Computed values

RbLiZnF6 in P312 by TASK (remark: doubtful: a missing or small moment may come from starting with too little spin, or none) → average DOS within approximately ±0.2 eV of the Fermi level 1.194 states/eV per atom
LaPd2Sn in R-3m by rSCAN → average DOS within approximately ±0.2 eV of the Fermi level 0.672 states/eV per atom, average band velocity magnitude at EF 5.022 10⁵ m/s
CdSn4Te5 in I4/mmm by GGA-PBEsol → average DOS within approximately ±0.2 eV of the Fermi level 0.146 states/eV per atom, GH 26.02 GPa, Young's modulus (Voigt–Reuss–Hill average) 66.17 GPa, elastic tensor component C11 80.76 GPa, elastic tensor component C12 48.55 GPa, elastic tensor component C13 12.49 GPa
BaRuFeO6 in P312 by PBEsol+SOC (remark: doubtful) → average DOS within approximately ±0.2 eV of the Fermi level 0.445 states/eV per atom, maximum local spin moment 1.690 μ_B, largest absolute orbital contribution to an atom's magnetic moment 0.038 μ_B